D022 TaPd3 (I4/mmm), +1% biaxial strain in the (110) plane, other dimensions held by BLYP -> electronic density of states near the Fermi level (within about 0.2 eV) 0.404 states/eV per atom, average Fermi velocity 5.038 10⁵ m/s
Co7Al (Fm-3m) by revTPSS -> electronic density of states near the Fermi level (within about 0.2 eV) 1.042 states/eV per atom, spin polarisation in the vicinity of the Fermi level -61.34 %, maximum local spin moment 1.690 Bohr magnetons
SnPtS2Te2 (P2/m), +2.4% biaxial strain in the (001) plane by LDA -> electronic density of states near the Fermi level (within about 0.2 eV) 0.256 states/eV per atom, E_strain 6.488 meV per atom, average in-plane normal stress (+ tensile, − compressive) 1.941 GPa
SrCu4Ge3 (P4/mmm) by PBEsol+D3(BJ) -> electronic density of states near the Fermi level (within about 0.2 eV) 0.402 states/eV per atom
Nb3Pd2 (I4/mmm) by HSE03 -> electronic density of states near the Fermi level (within about 0.2 eV) 0.659 states/eV per atom
RuCo6Ag3 (P3m1), +1.2% uniaxial strain along [1-100] by HSE06 -> electronic density of states near the Fermi level (within about 0.2 eV) 0.322 states/eV per atom, spin polarisation in the vicinity of the Fermi level -26.51 %, maximum local spin moment 2.354 Bohr magnetons
TaAl3 (Fm-3m) by HISS -> electronic density of states near the Fermi level (within about 0.2 eV) 0.783 states/eV per atom, average Fermi velocity 4.568 10⁵ m/s
CeTeF (P4/nmm) by r²SCAN -> electronic density of states near the Fermi level (within about 0.2 eV) 1.733 states/eV per atom, spin polarisation in the vicinity of the Fermi level 99.95 %, maximum local spin moment 0.987 Bohr magnetons